First-principles data

## monoclinic HfZr2S2Te2Se2 [Cm]
rVV10 results
calculated band gap: 0.00 eV

## monoclinic ordered Hf0.6Zr0.4S0.2Se1.8 [Cm], free-standing 2D crystal, N = 2 layers
r2SCAN+D3(BJ) results
electron affinity (EA): 5.11 eV

## tetragonal ordered IrIn0.2Ga0.8 [P4/mmm]
PBEsol results
average DOS within approximately ±0.2 eV of the Fermi level: 0.279 states/eV per atom

## tetragonal BaAu2AgGa [I-4m2], (100) slab, t_film = 4.4 Å
r2SCAN+SOC results
remark: doubtful: it includes the strain energy of another functional's geometry
E_surf: 0.73 J m⁻²

## Ti5Se8 [C2/m], neutral B interstitial, 26-atom cell
r2SCAN results
largest displacement magnitude among host-lattice atoms: 0.256 Å

## rhombohedral ScO [R-3m]
r2SCAN+D3(BJ) results
formation energy per atom: -3.17 eV/atom

## tetragonal NiZnAs [P4/nmm], neutral zinc-on-nickel antisite (Zn_Ni), 24-atom cell, chemical potentials of the pure elements
PET-OMat-S (machine-learned potential) results
formation enthalpy: 0.98 eV

## orthorhombic CsPbI2Cl [Pmn2_1]
PBEsol results
remark: doubtful
orientationally averaged effective hole mass (harmonic average): 1.150 mₑ

## monoclinic Al5N4As [Cm], carbon-for-nitrogen substitution (C_N) (site 1 of 2), site fraction 1/12
HSE06 results
average DOS within approximately ±0.4 eV of the Fermi level: 0.034 states/eV per atom

## monoclinic Hf4Ti2Al3C3 [C2/c], germanium-for-carbon substitution (Ge_C) (site 2 of 2), site fraction 1/6
HSE06 results
average DOS within approximately ±0.4 eV of the Fermi level: 0.313 states/eV per atom

## orthorhombic RhPd3Au5 [Imm2]
PBEsol results
formation energy per atom: 0.00 eV/atom

## rhombohedral Cs4RbCuSb2 [R-3m]
r2SCAN results
orientationally averaged effective hole mass (harmonic average): 1.038 mₑ
mixing energy relative to Cs5CuSb2 and Rb5CuSb2 in the R-3m structure: 17.81 meV atom⁻¹

## InAl4P3Sb2 [R3m], Sn substituting for In, 1 in 4
PBEsol results
substitution energy E_sub: 0.99 eV

## rhombohedral InAu2Sb [R-3m]
PBEsol+D3(BJ) results
remark: doubtful: it includes the strain energy of another functional's geometry
formation energy per atom: -0.03 eV/atom

## tetragonal Co2ZrSi2 [I4/mmm]
LDA results
average DOS within approximately ±0.4 eV of the Fermi level: 0.599 states/eV per atom

## orthorhombic Ti5WRu6 [Immm], (001) slab, t_film = 6.5 Å
HSE06 results
WF: 4.59 eV